Within HSE, an O vacancy with added Cl near the interface of amorphous SiO2 on amorphous InGaZnO4 (1.2 Å into the amorphous InGaZnO4 from interface 2) (remark: one site in one model; an unsure charge correction; not checked against measurements) is found to have a binding energy Eb referenced to an isolated Cl atom, positive for a bound state, with the defect charge unchanged at -1 of 2.83 eV. near-interfacial V_O defect with one Cl atom added, a-HfO2 on a-In2O3 (d_int = 2.4 Å (in a-In2O3, from interface #1)) was studied in HISS (remark: one site in one model; a lower structure may be missing; not checked against measurements), where its chlorine binding energy (positive when bound, relative to the free atom) for EF at the bottom of the conduction band of amorphous In2O3 equals 1.70 eV.